CBrF3 (P2_1/c, No. 14) by r2SCAN+rVV10 → hole mass (along c) 4.6 m_e, hole mass (along b) 9.5 m_e
Ce2N2S (P-3m1, No. 164) by r²SCAN → hole mass (in the ab plane) 0.96 m_e
RbCeCl5 (C2/c, No. 15) by r2SCAN+rVV10 → hole mass (at 11° from [10−1]) 5.2 m_e, hole mass (at 14° from [101]) 7.8 m_e, hole mass (along b) 16 m_e
Ca4Ce3NpN8 (R-3m, No. 166) by r²SCAN → hole mass (in the ab plane) 15 m_e
Sm3BiO7 (Cmcm, No. 63) by r²SCAN → hole mass (along a) 0.88 m_e, hole mass (along b) 3.3 m_e, hole mass (along c) 5.7 m_e
CaMo(BO3)2 (C2/c, No. 15) by r2SCAN+U → hole mass (at 16° from the normal to the ab plane) 5.1 m_e, hole mass (along b) 13 m_e, hole mass (at 16° from a) 33 m_e
NbV2Se4 (C2/m, No. 12) by r²SCAN → hole mass (at 30° from the normal to the ab plane) 0.84 m_e, hole mass (along b) 0.87 m_e, hole mass (at 11° from [10−1]) 2.3 m_e
C10H16ClNO4 (P2_1/m, No. 11) by r2SCAN+rVV10 → hole mass (along a) 0.96 m_e